First-principles data

tetragonal Ba3 In4 Sc1 [P4/mmm] by r²SCAN -> product of resistivity and electron mean free path along the least favourable axis 47.8 ×10⁻¹⁶ Ω m²
Sc6IrZn5 [Cmmm] by r²SCAN -> average interband ε₂ between 800 and 2500 nm 20